| Formula | Space group | Method | Remark | Result | lab value |
|---|---|---|---|---|---|
| NiCo5Nb2Ti2 | P4/mmm | DFT-PBEsol | - | calculated energy gap 0.00 eV | - |
| beta-SiC | - | r2SCAN+rVV10 | doubtful: it includes the strain energy of another functional's geometry | enthalpy of formation -0.36 eV atom⁻¹ | formation enthalpy -65.3 kJ/mol (cubic, beta, 298.15 K) |